DFT results

H2O* dissociation to OH* + H* at the (111) surface of rhodium was studied in optB88-vdW//rev-vdW-DF2 (remark: the same calculation in rev-vdW-DF2 missed its lab check), where its activation barrier from the adsorbed reactant equals 0.95 eV and its energy of the transition state relative to the gas-phase reactant equals 0.44 eV.
Within transition-state theory on HSE06-D3(BJ)//r2SCAN+rVV10, the reaction Mo(NtBu)2(NMe2)* + H2 → MoH(NtBu)2* + HNMe2 on AlN(0001), with NH2 on three in four of the top Al atoms and NH3 on the rest, carrying the product of N-H* + Mo(NtBu)2(NMe2)2 → N-Mo(NtBu)2(NMe2)* + HNMe2 (1.00 nm² slab cell, gas phase at 10 Pa) (remark: not checked against measurements; the adsorbed and transition states count from slightly different forms of the surface; the polar slab has an unscreened field; the precursor's own reaction is doubtful; the reference surface relaxed to a lower form) is found to have a Arrhenius activation energy of the reaction from the adsorbed state (250 °C) of 1.75 eV and a log10 of the rate constant of the reaction from the adsorbed state in s⁻¹ (250 °C) of -7.6.
the carbon-depositing step CNH* → NH* + C* on the (110) face of molybdenum was studied in optB88-vdW//rev-vdW-DF2 (remark: not checked against measurements), where its reaction energy (each species adsorbed separately) equals -1.06 eV.
Within DD-RSH-CAM, an As-for-Mo substitution in 2H-MoS2 (remark: this method missed its lab check) is found to have a transition level above valence band (0/-1) of 0.33 eV and a transition level below conduction band (0/-1) of 1.14 eV.
An O atom (bonded to 2 In and 1 Ga at 1.86 to 2.05 Å) in a-InGaZnO4 (low density, 4.75 g/cc) (melt-quench model no. 7, without defects) was studied in r2SCAN with semicore states (remark: such values missed their lab check; a learned potential made the glass), where its quadrupole coupling C_Q of ¹⁷O equals 5.58 MHz.
Within B2GP-PLYP-D3(BJ)//ωB97X-D3(BJ), the gas-phase dissociative ionization e⁻ + SnCpCl3 → SnCl3⁺ + Cp + 2 e⁻ (remark: not checked against measurements) is found to have a thermochemical threshold energy at 0 K of 11.01 eV.
the Σ33 (225)[1-10] symmetric tilt grain boundary in fcc Al was studied in r2SCAN + Landauer transport (remark: this method missed its lab check; a lower structure may exist; may depend on the cell's size; the boundary changed form in its last relaxation), where its specific resistance equals 0.396 fΩ m², its mean electron reflection probability equals 36.1 % and its Landauer conductance per area equals 0.9121 ×10¹⁵ S/m².
An In atom (bonded to 6 O; 3.19 Å from the defect) at an O vacancy holding one H (charge +1; as H on metal; the missing O was bonded to 2 In and 1 Zn; nearest metals In at 2.1 Å, In at 2.1 Å, Zn at 2.2 Å, In at 3.2 Å and Zn at 3.2 Å) in amorphous In-Ga-Zn oxide (In:Ga:Zn = 5:1:3) was studied in HSE06 on r2SCAN geometries (remark: such values missed their lab check, which had only other elements; a learned potential made the glass; the sign means little, as η is near 1), where its quadrupole coupling C_Q of ¹¹⁵In equals -80 MHz.